Calculated properties

Calculations on Al(CH$_3$)$_2$I* → Al(CH$_3$)$_2$* + I* over the clean Al-terminated D023-ZrAl$_3$(110) surface with rev-vdW-DF2 yield a r(Al···I) of the scissile bond in the transition structure of 3.36 Å, an abs(ν$_{imag}$) at the TS, rigid slab of 22 cm⁻¹, a net adsorbate charge at the transition state from Bader analysis of -1.12 e and a ZPE correction to the forward barrier of -0.01 eV.

Calculations on AlHI$_2$* → AlHI* + I*, Al/Cu-terminated η2-CuAl(001), axes b < c < a with rev-vdW-DF2 yield a r(Al···I) of the scissile bond in the transition structure of 3.36 Å, an abs(ν$_{imag}$) at the TS, rigid slab of 40 cm⁻¹, a net adsorbate charge at the transition state from Bader analysis of -1.42 e and a ZPE correction to the forward barrier of -0.01 eV.